Relaxed structures from a DFT study of S on O's site next to interstitial Ga in Ga2O3 (C2/m)

They can include metastable forms and reference structures, such as a clean host or a free molecule. Learned potentials proposed many of the starting structures, and made any amorphous part.

A periodic cell (Ga69O101S, charge +1), relaxed in HSE06:
171
Lattice="-3.3664 -4.563 -11.2802 -1.3865 -12.168 5.6401 -10.8923 6.084 -5.6401" pbc="T T T"
Ga -13.555 1.5 -15.252
O -13.065 -4.567 -13.53
O -13.09 -1.532 -13.498
O -13.127 1.474 -13.474
Ga -10.166 -3.037 -12.955
Ga -10.191 -0.003 -12.939
O -9.196 -4.564 -12.663
O -9.197 -1.518 -12.653
Ga -13.417 -6.083 -12.377
Ga -13.445 -3.043 -12.38
Ga -13.434 -0.024 -12.319
Ga -7.315 -4.568 -12.233
O -11.537 -6.077 -11.652
O -11.528 -3.006 -11.698
O -5.422 -4.58 -11.62
O -11.534 0.01 -11.64
O -13.604 -7.645 -11.008
O -13.597 -4.519 -11.016
O -7.475 -6.09 -10.87
O -7.472 -3.051 -10.893
O -13.591 -1.516 -10.926
Ga -11.669 -7.757 -10.353
Ga -11.666 -4.405 -10.36
Ga -11.708 -10.71 -10.234
Ga -5.577 -6.098 -10.204
Ga -5.586 -3.079 -10.248
Ga -11.691 -1.443 -10.241
Ga -11.697 1.551 -10.234
O -9.79 -7.612 -9.913
O -3.672 -6.092 -9.9
O -9.784 -4.533 -9.917
O -9.772 -1.488 -9.914
O -9.778 1.536 -9.907
Ga -8.807 -9.136 -9.614
Ga -8.83 -6.075 -9.605
Ga -8.802 -3.009 -9.592
Ga -8.783 0.024 -9.61
O -5.959 -1.547 -9.158
O -12.08 -12.194 -9.06
O -11.983 -9.198 -9.106
O -5.927 -7.617 -9.064
O -5.927 -4.581 -9.053
O -11.977 -2.957 -9.119
O -12.055 0.045 -9.078
O -12.027 3.039 -9.047
S -12.243 -6.076 -8.888
O -14.339 -7.909 -8.042
O -8.336 -12.178 -7.851
O -8.291 -9.154 -7.861
O -8.409 -6.074 -7.826
O -8.277 -2.989 -7.838
O -8.33 0.015 -7.831
Ga -5.653 -1.608 -7.381
Ga -5.441 -13.678 -7.305
Ga -5.456 -10.659 -7.331
Ga -11.609 -9.143 -7.316
Ga -5.436 -7.617 -7.304
Ga -5.419 -4.581 -7.294
Ga -11.623 -3.02 -7.328
Ga -11.606 0.018 -7.306
Ga -11.599 3.05 -7.271
O -4.459 -9.141 -7.05
O -4.445 -12.163 -7.01
O -10.595 -10.652 -7.019
O -4.454 -6.104 -7
O -4.5 -3.012 -7.027
O -10.619 -1.503 -7.023
O -10.612 1.528 -6.997
O -10.61 4.572 -7.002
O -10.493 -7.722 -6.936
Ga -11.188 -6.072 -6.896
O -10.485 -4.423 -6.937
Ga -8.68 -10.657 -6.696
Ga -8.608 -7.648 -6.696
Ga -8.596 -4.509 -6.679
Ga -2.57 -3.079 -6.69
Ga -8.732 -1.501 -6.664
Ga -8.727 1.533 -6.674
Ga -8.68 -13.661 -6.635
O -6.776 -13.676 -6.008
O -6.777 -10.665 -6.024
O -12.935 -9.107 -5.995
O -6.787 -7.587 -6.014
O -6.775 -4.57 -6
O -6.844 -1.541 -5.964
O -6.853 1.558 -5.974
O -12.724 -6.084 -5.872
O -8.845 -12.163 -5.289
O -8.826 -9.137 -5.286
O -8.867 -6.076 -5.279
O -2.709 -4.575 -5.281
O -8.835 -3.015 -5.256
O -8.865 0.005 -5.278
O -8.874 3.048 -5.267
O -2.772 -1.699 -5.112
Ga -6.935 -12.168 -4.622
Ga -6.97 -9.105 -4.621
Ga -6.96 -6.079 -4.589
Ga -6.977 -3.038 -4.572
Ga -6.965 0 -4.645
Ga -6.984 3.044 -4.59
Ga -13.093 -7.612 -4.541
O -4.826 -0.001 -4.404
O -5.079 -15.268 -4.33
O -5.079 -9.076 -4.349
O -5.051 -6.086 -4.27
O -11.191 -1.529 -4.291
O -11.196 1.517 -4.269
O -5.009 -12.171 -4.228
O -11.164 -7.601 -4.224
O -11.177 -4.578 -4.233
O -5.084 -3.096 -4.235
Ga -4.078 -13.766 -4.103
Ga -4.077 -10.578 -4.118
Ga -10.166 -9.119 -3.98
Ga -4.046 -7.597 -3.989
Ga -4.04 -4.59 -3.977
Ga -10.205 -3.047 -3.999
Ga -10.217 -0.006 -3.999
Ga -10.217 3.04 -3.98
Ga -10.163 -6.086 -3.933
Ga -4.096 -1.641 -3.803
O -7.348 -10.624 -3.517
O -7.201 1.485 -3.455
O -7.319 -7.593 -3.44
O -7.33 -4.566 -3.442
O -7.194 -1.48 -3.44
O -3.456 -10.345 -2.414
O -9.714 -9.127 -2.195
O -3.608 -7.562 -2.214
O -9.711 -6.094 -2.176
O -3.596 -4.544 -2.199
O -9.705 -3.041 -2.239
O -3.602 -1.53 -2.094
O -3.591 1.523 -2.102
Ga -3.14 -12.168 -1.773
Ga -7.034 -10.56 -1.741
Ga -6.846 -7.591 -1.666
Ga -6.821 -4.567 -1.69
Ga -6.827 -1.517 -1.651
O -6.262 -12.168 -1.457
O -5.894 -9.146 -1.402
O -5.849 -6.082 -1.382
O -11.996 -4.567 -1.398
O -5.854 -3.044 -1.363
Ga -3.963 -9.088 -1.066
Ga -3.935 -6.069 -1.055
Ga -10.086 -4.567 -1.08
Ga -10.087 -7.608 -1.029
Ga -3.945 -3.066 -0.981
O -2.052 -9.147 -0.372
O -8.185 -7.612 -0.357
O -2.047 -6.08 -0.369
O -8.172 -4.594 -0.405
Ga -4.814 -12.171 -0.299
O -2.046 -3.048 -0.335
O -4.1 -7.591 0.34
O -10.237 -6.094 0.369
O -4.101 -4.565 0.366
O -4.161 -10.469 0.52
Ga -2.208 -7.608 1.021
Ga -2.212 -10.636 1.09
Ga -2.208 -4.569 1.052
O -6.469 -9.076 1.396
O -6.421 -6.089 1.353
Ga -5.421 -7.586 1.655
Ga -5.48 -10.528 1.833
O -2.6 -12.168 2.228
O -2.524 -9.105 2.208
O -2.55 -6.097 2.183
Ga -2.107 -12.167 3.998

A periodic cell (Ga69O101S, charge +1), relaxed in DD-r2SCAN (26.5% exact exchange):
171
Lattice="-3.3153 -4.5262 -11.2031 -1.3831 -12.0698 5.6015 -10.7797 6.0349 -5.6015" pbc="T T T"
Ga -13.396 1.488 -15.148
O -12.913 -4.531 -13.436
O -12.937 -1.519 -13.408
O -12.974 1.461 -13.384
Ga -10.055 -3.012 -12.868
Ga -10.078 -0.003 -12.853
O -9.087 -4.527 -12.581
O -9.087 -1.506 -12.57
Ga -13.27 -6.035 -12.29
Ga -13.295 -3.018 -12.294
Ga -13.284 -0.023 -12.236
O -11.408 -6.029 -11.568
O -11.399 -2.98 -11.614
O -11.404 0.011 -11.56
O -5.35 -4.545 -11.539
O -13.461 -7.584 -10.934
O -13.453 -4.482 -10.941
O -13.448 -1.505 -10.856
O -7.39 -6.042 -10.803
O -7.387 -3.027 -10.826
Ga -11.543 -7.694 -10.282
Ga -11.541 -4.37 -10.288
Ga -11.581 -10.624 -10.169
Ga -5.519 -3.055 -10.182
Ga -11.564 -1.431 -10.175
Ga -11.572 1.538 -10.167
Ga -5.511 -6.049 -10.137
O -9.675 -4.495 -9.85
O -9.681 -7.553 -9.848
O -3.625 -6.042 -9.831
O -9.665 -1.475 -9.845
O -9.673 1.523 -9.837
Ga -8.703 -9.064 -9.55
Ga -8.728 -6.026 -9.542
Ga -8.697 -2.984 -9.528
Ga -8.678 0.025 -9.544
O -11.854 -2.931 -9.059
O -5.899 -1.536 -9.1
O -11.96 -12.095 -9
O -11.86 -9.127 -9.046
O -5.865 -7.556 -9.002
O -5.867 -4.544 -8.991
O -11.935 0.044 -9.018
O -11.909 3.014 -8.987
S -12.11 -6.028 -8.821
O -14.183 -7.855 -7.99
O -8.238 -12.081 -7.798
O -8.193 -9.082 -7.809
O -8.314 -6.025 -7.775
O -8.178 -2.963 -7.785
O -8.23 0.014 -7.776
Ga -5.398 -10.574 -7.283
Ga -11.497 -9.07 -7.269
Ga -5.378 -7.557 -7.255
Ga -11.51 -2.995 -7.28
Ga -5.605 -1.601 -7.334
Ga -11.492 0.017 -7.259
Ga -5.361 -4.545 -7.246
Ga -11.484 3.024 -7.224
O -4.391 -12.066 -6.964
O -10.483 -10.566 -6.975
O -4.404 -9.068 -7.005
O -4.399 -6.055 -6.956
O -4.448 -2.987 -6.983
O -10.508 -1.49 -6.978
O -10.501 1.515 -6.954
O -10.498 4.534 -6.959
O -10.384 -7.664 -6.89
O -10.376 -4.383 -6.89
Ga -11.068 -6.023 -6.838
Ga -8.516 -7.588 -6.653
Ga -8.587 -13.552 -6.591
Ga -8.588 -10.572 -6.649
Ga -8.504 -4.472 -6.635
Ga -2.537 -3.054 -6.645
Ga -8.641 -1.489 -6.614
Ga -8.635 1.519 -6.626
O -6.7 -13.567 -5.964
O -6.701 -10.579 -5.98
O -12.803 -9.034 -5.95
O -6.712 -7.524 -5.972
O -6.7 -4.535 -5.957
O -6.77 -1.533 -5.918
O -6.779 1.548 -5.927
O -12.596 -6.035 -5.83
O -8.756 -12.065 -5.258
O -8.738 -9.063 -5.255
O -8.785 -6.027 -5.251
O -2.68 -4.539 -5.25
O -8.748 -2.993 -5.223
O -8.775 0.005 -5.244
O -8.787 3.024 -5.236
O -2.745 -1.684 -5.084
Ga -6.865 -12.069 -4.59
Ga -6.9 -9.032 -4.593
Ga -6.89 -6.031 -4.562
Ga -6.886 -0.001 -4.614
Ga -6.915 3.019 -4.559
Ga -12.969 -7.551 -4.514
Ga -6.908 -3.014 -4.541
O -4.786 -0.002 -4.374
O -5.028 -15.148 -4.3
O -5.028 -9 -4.318
O -11.082 -1.517 -4.258
O -4.957 -12.073 -4.193
O -11.057 -7.54 -4.193
O -5 -6.038 -4.239
O -11.07 -4.544 -4.202
O -5.033 -3.074 -4.204
O -11.086 1.504 -4.237
Ga -4.033 -13.658 -4.074
Ga -4.032 -10.49 -4.089
Ga -10.061 -9.046 -3.954
Ga -3.996 -7.536 -3.961
Ga -3.991 -4.554 -3.95
Ga -10.101 -3.025 -3.971
Ga -10.11 -0.007 -3.97
Ga -10.112 3.015 -3.953
Ga -10.057 -6.038 -3.904
Ga -4.052 -1.627 -3.782
O -7.284 -10.538 -3.496
O -7.256 -7.532 -3.418
O -7.266 -4.532 -3.42
O -7.132 -1.469 -3.415
O -7.139 1.473 -3.43
O -3.412 -10.252 -2.399
O -9.611 -9.057 -2.181
O -3.563 -7.499 -2.199
O -9.608 -6.048 -2.162
O -3.552 -4.507 -2.185
O -9.604 -3.018 -2.223
O -3.558 -1.518 -2.086
O -3.546 1.509 -2.092
Ga -3.111 -12.07 -1.763
Ga -6.981 -10.471 -1.733
Ga -6.785 -7.529 -1.657
Ga -6.761 -4.531 -1.681
Ga -6.767 -1.505 -1.641
O -6.226 -12.071 -1.444
O -5.838 -9.073 -1.397
O -5.79 -6.034 -1.377
O -11.879 -4.533 -1.392
O -5.796 -3.02 -1.359
Ga -3.927 -9.015 -1.059
Ga -9.988 -4.533 -1.072
Ga -9.991 -7.549 -1.023
Ga -3.896 -6.02 -1.047
Ga -3.906 -3.041 -0.976
Ga -3.91 -0.005 -0.951
O -2.033 -9.074 -0.365
O -8.106 -7.552 -0.353
O -2.027 -6.031 -0.363
O -8.093 -4.559 -0.401
Ga -4.778 -12.074 -0.314
O -2.026 -3.024 -0.331
O -4.067 -7.531 0.333
O -10.145 -6.044 0.361
O -4.067 -4.53 0.358
O -4.131 -10.387 0.509
Ga -2.192 -7.548 1.013
Ga -2.193 -4.534 1.043
Ga -2.201 -10.552 1.079
O -6.365 -6.041 1.344
O -6.415 -9.003 1.389
Ga -5.369 -7.527 1.643
Ga -5.432 -10.446 1.816
O -2.592 -12.07 2.21
O -2.514 -9.032 2.193
O -2.54 -6.05 2.168
Ga -2.068 -9.044 3.946
Ga -2.101 -12.07 3.967
